Computed values

| formula | case | theory | remark | reaction barrier referenced to the separately adsorbed reactants [eV] |
|---|---|---|---|---|
| the reaction Rh(hfac)(CO)2* + H* → Rh(CO)2* + Hhfac* on Rh(211) | Hhfac: hexafluoroacetylacetone (enol), hfac: hexafluoroacetylacetonate | rev-vdW-DF2 | this method missed its lab check; only an estimate, as no saddle converged | 0.89 |